compound  case  functional  remark  result
an antiparallel bilayer of CdBr2 on InSe with its upper layer shifted 5/12 of the cell's long diagonal from AbbA AcB stacking  sites lettered from the bottom, anions in capitals, strained to a common lattice, AbbA BaC is at 1/3  r2SCAN+rVV10  not checked against measurements  energy relative to AbbA BaC stacking 8.99 meV per unit cell; interlayer spacing between the facing atomic planes 3.259 Å; electrostatic potential step (vacuum above minus below) 61.0 mV
gaseous MoCp(NH2)⁻  doublet, anion of: amido(cyclopentadienyl)molybdenum  PBE0-D3(BJ)//ωB97X-D3(BJ)  -  electronic energy of the quartet relative to the doublet 0.15 eV